First-principles data

Calculations on the reaction O-H* + Sn(OMe)4 → O-Sn(OMe)3* + MeOH (first ligand exchange) on amorphous InGaZnO4 with 6.9 OH per nm² (1.16 nm² cell) with HSE06-D3(BJ)//r2SCAN+rVV10 (remark: one patch of a glass that a learned potential made) yield a lowest unoccupied level of the slab (after the step, with any gaseous product gone, relative to vacuum) of -3.50 eV.